Calculated properties

formula & case & functional & remark & shortest Ga–O bond length [Å] & longest Ga–O bond length [Å] & substrate–adsorbate bond distance d(Ga–C) [Å] \\
\hline
clean (010) surface of β-Ga2O3 & surface Ga atom (bonded to 3 O, and to C of the adsorbate; 0.1 Å above the adsorbate-free surface's top heavy atom) beside intact adsorbed acetylacetone (enol), adsorbed at an areal density of 0.73/nm² & r2SCAN+rVV10 & the surface is metastable, as it has a lower form; at best metastable, as a reacted form is lower; a bond of the surface opens & 1.77 & 2.03 & 2.06 \\